DFT results

bare (111) face of Cu, one impact of a neutral 5 eV Cl atom, normal incidence, impact parameters 0.71 Å and 1.90 Å to two topmost Cu atoms, T = 0 K, at maximum force on the projectile by r²SCAN molecular dynamics (remark: the total energy wasn't well conserved; one trajectory, not a mean) → kinetic energy of the projectile 2.31 eV